formula	system	functional	work function [eV]
CoNbSn half-Heusler	(110) surface plane, spin polarisation off	r2SCAN	4.41